First-principles data

rev-vdW-DF2 predicts that Nb(CH3)3Cl adsorbed on Si-terminated NbSi2(10-12) (remark: some starts fell apart, so it may be short-lived) has a longest Nb-C bond length within the adsorbate of 2.56 Å, a Nb-H bond length within the adsorbate of 2.16 Å, a C-H bond length within the adsorbate of 1.15 Å and a Nb-Cl bond length within the adsorbate of 2.74 Å.